Calculated properties

| formula | space group | system | method | result |
|---|---|---|---|---|
| CoAgCu | C2/m | (100) surface, 11.9 Å film | PBEsol | DOS within ~0.2 eV of E_F 0.800 states/eV per atom; spin polarisation near the Fermi level -61.10 %; maximum local spin moment 1.818 μB |
| ordered Hf0.5Ti0.5N | I4_1/amd, tetragonal | neutral N monovacancy, 32-atom supercell, referenced to the pure elements | r²SCAN | E_f 3.6 eV |